formula & space group & case & theory & result \\
\hline
aluminium nitride & - & vacancy-Si pair ($\mathrm{V_{Al}}$–$\mathrm{Si_{Al}}$), charge -1, spin 1/2, about C1 symmetry, nucleus: N with 4 Al at 1.89 to 1.90 Å, 2.9 Å from the atom with the most spin & HSE06 & a$_{iso}$(¹⁴N) 4.24 MHz; ¹⁴N anisotropic hyperfine constant b (A∥ = a + 2b) 1.92 MHz; C$_{Q}$(¹⁴N) 0.07 MHz; spin-up minus spin-down electron count in the atom's Voronoi cell 0.033 electrons; l = 0 projected spin population in the atom's PAW sphere 0.002 electrons; p contribution to the site's PAW-sphere spin magnetisation 0.024 electrons \\
wurtzite GaN & P63mc & Ta on Ga's site, charge +1, spin 1/2, about Cs symmetry, nucleus: N with 3 Ga at 1.98 Å and 1 Ta at 2.05 Å, 2.05 Å from the atom with the most spin & HSE06 & a$_{iso}$(¹⁴N) -3.96 MHz; ¹⁴N anisotropic hyperfine constant b (A∥ = a + 2b) 1.74 MHz; C$_{Q}$(¹⁴N) -0.91 MHz; quadrupolar asymmetry parameter η$_{Q}$ 0.72; spin-up minus spin-down electron count in the atom's Voronoi cell 0.050 electrons; l = 0 projected spin population in the atom's PAW sphere -0.001 electrons \\